DFT results

AuRhO2 [P63/mmc, No. 194], absolute temperature 300 K; r²SCAN; lattice thermal conductivity (a): 79 W/(m K); lattice thermal conductivity (b): 79 W/(m K); lattice thermal conductivity (c): 64 W/(m K)
α-MnC2O4·2H2O; HSE; electronic permittivity: 2.51; refractive index: 1.58; birefringence: 0.233; reflectance below the gap: 0.051; electronic polarisability: 9.68 Å³ per formula unit
Cd2SeS [I-42d, No. 122]; r2SCAN+rVV10 and r2SCAN; elastic constant (C11): 69.5 GPa; elastic constant (C12): 53.2 GPa; elastic constant (C13): 53.2 GPa; elastic constant (C33): 69.4 GPa; elastic constant (C44): 23.2 GPa; elastic constant (C66): 22.8 GPa
lanthanum stannate (La2Sn2O7) [Fd-3m, No. 227], conduction-band electrons; r2SCAN with spin–orbit coupling; Seebeck coefficient at 600 K (doping 1e+18 per cm³): -453 μV/K; Seebeck coefficient at 600 K (doping 1e+19 per cm³): -259 μV/K; Seebeck coefficient at 600 K (doping 1e+20 per cm³): -97 μV/K
Ba3Sc2O6 [I4/mmm, No. 139]; HSE; electronic permittivity: 3.73; refractive index: 1.93; birefringence: 0.013; reflectance below the gap: 0.101; electronic polarisability: 21.0 Å³ per formula unit
SrSiTeO6 [P312, No. 149], absolute temperature 600 K; r²SCAN; frequency below which heat is carried (50%): 85 cm-1; frequency below which heat is carried (90%): 228 cm-1
cubic zinc monoselenide; r2SCAN with spin–orbit coupling; undoped conductivity over relaxation time (900 K): 9.5e-05 ×10¹⁸ per Ω m s
C5H11KO8S [P21, No. 4]; r2SCAN+rVV10 and r2SCAN; elastic constant (C11): 53.8 GPa; elastic constant (C12): 20.3 GPa; elastic constant (C13): 8.5 GPa; elastic constant (C22): 43.7 GPa; elastic constant (C23): 15.5 GPa; elastic constant (C33): 51.8 GPa
Zn2Sn2AsP3 [C2, No. 5], conduction-band electrons; r2SCAN with spin–orbit coupling; highest power factor over relaxation time (300 K): 14 ×10¹⁰ W/(m K² s); highest power factor over relaxation time (600 K): 53 ×10¹⁰ W/(m K² s); highest power factor over relaxation time (900 K): 99 ×10¹⁰ W/(m K² s)
Y3BiO3 [C2/m, No. 12]; r2SCAN with spin–orbit coupling (remark: The undoped crystal's own electrons and holes change the coefficient by 10 μV/K or more up to 10¹⁹ per cm³ at 600 K and up to 10¹⁹ at 900 K, and the second set's often at heavier doping and lower temperature too. Those values hang on the gap, and on giving electrons and holes the same relaxation time. r2SCAN usually makes a gap too narrow. HSE06 gives these bands a gap of 0.70 eV); undoped Seebeck coefficient with scattering by density of states (300 K): 811 μV/K; undoped Seebeck coefficient with scattering by density of states (600 K): 447 μV/K; undoped Seebeck coefficient with scattering by density of states (900 K): 329 μV/K
clinoenstatite (magnesium metasilicate); r²SCAN; highest polar longitudinal frequency: 1155 cm-1
Ba6Lu2W3O18 [R-3m]; r²SCAN; mean on site force constant (Ba): 96 N/m; mean on site force constant (Lu): 266 N/m; mean on site force constant (W): 644 N/m; mean on site force constant (O): 193 N/m